DFT results

crystal & system & method & remark & shortest edge of the pseudocubic cell [Å] & middle edge of the pseudocubic cell [Å] & longest edge of the pseudocubic cell [Å] \\
\hline
Al/V co-doped tetragonal HfO₂ (P42/nmc) with 3.12% Al and 3.12% V on the cation sites & stress-free, one quasi-random Hf30AlVO64 cell & PBEsol & not checked against measurements; the tetragonal cell is distorted, and is tetragonal only on average & 5.042 & 5.043 & 5.173 \\